HISS run on a Si dangling bond (backed by two Si and one O) near the interface of HfSiO4 on Si(001), 0.7 Å into the Si from interface 1, the upper (001) face of Si against HfSiO4, total charge 0, reaction: Si-H + HCl → Si-Cl + H2 (remark: one path at one site in one model; not checked against measurements) finished: ΔEIS relative to a lone neutral passivated DB and HCl gas = 1.17 eV, transition-state energy relative to the isolated neutral passivated site and gas-phase HCl = 2.00 eV, reaction energy from isolated reactants to isolated products = -0.35 eV